Calculated properties

Within r²SCAN+rVV10, the reaction SiH2Br2(g) → SiH2Br* + Br* (dissociative adsorption) at two bonded surface atoms (bare Ge and bare Ge) on otherwise H-covered Ge(110) (1.36 nm² cell) is found to have a ZPE contribution to the surface reaction barrier Ea, referenced to the adsorbed reactant of -0.01 eV, a ZPE(TS) − ZPE(separated reactants) of 0.00 eV, a zero-point energy correction to the adsorption energy before reaction of 0.01 eV and a change in zero-point energy from the separated reactants to the product of 0.02 eV.

The reaction O-H* + Ti(OMe)4 → O-Ti(OMe)3* + MeOH (first ligand exchange) on hydroxylated α-cristobalite SiO₂(101) (single silanols, 4.9 OH/nm²) (1.63 nm² supercell) was studied in r²SCAN+rVV10, where its zero-point vibrational energy (ZPVE) correction to the barrier from the adsorbed state equals -0.05 eV, its ΔZPE (separated reactants → transition state) equals -0.03 eV, its zero-point energy correction to the adsorption energy before reaction equals 0.02 eV and its zero-point vibrational energy (ZPVE) correction to the energy of reaction, from separated reactants to separated products equals -0.02 eV.

Within r²SCAN+rVV10, the reaction AsH2C(CH3)3(g) → AsHC(CH3)3* + H* (dissociative adsorption) at two neighbouring top atoms (bare Si and bare Si) on otherwise H-covered Si(111) (1.15 nm² cell) is found to have a ZPE contribution to the surface reaction barrier Ea, referenced to the adsorbed reactant of -0.07 eV, a ZPE(TS) − ZPE(separated reactants) of -0.05 eV, a zero-point energy correction to the adsorption energy before reaction of 0.02 eV and a change in zero-point energy from the separated reactants to the product of 0.02 eV.

Within r²SCAN+rVV10, the reaction N-H* + Ta(NtBu)(NEt2)3 → N-Ta(NHtBu)(NEt2)3* (addition across a double bond) on β-Si₃N₄(0001) functionalized with 6.0 NH₂ and 6.0 NH per square nanometer (1.50 nm² supercell) is found to have a zero-point vibrational energy (ZPVE) correction to the barrier from the adsorbed state of -0.10 eV, a ΔZPE (separated reactants → transition state) of -0.10 eV, a zero-point energy correction to the adsorption energy before reaction of 0.00 eV and a ZPE contribution to the product energy relative to the separated reactants of -0.02 eV.

The etch step HCl(g) → Cl (on 1 Zr) + H (on 1 O), with the surface's Zr-F, Zr-F and Zr-F formed, and F-Zr, Zr-F and Zr-F parted (HCl splitting its H-Cl bond, starting over Zr and O) on fluorinated monoclinic ZrO2(-111), with 18.0 F per nm² (1.33 nm² cell) was studied in r²SCAN+rVV10 (remark: the saddle covers only a later part of the step; the surface is metastable, as it has a lower form), where its zero-point contribution to the activation barrier measured from the adsorbed reactant equals -0.04 eV and its ΔZPE (separated reactants → TS) equals 0.01 eV.